{"formula": "Si2H6 on Cl/Rh(111) at an Cl precoverage of 6.0 atoms/nm²", "case": "1.01 nm² cell", "xc": "rev-vdW-DF2", "remark": "it may split as it lands", "Si-H bond length within the adsorbate [Å]": 1.49, "Si-Si bond length within the adsorbate [Å]": 2.34}
{"formula": "adsorbed SiH4 on Si-terminated tetragonal MoSi2(112)", "xc": "rev-vdW-DF2", "Si-H bond length within the adsorbate [Å]": 1.49}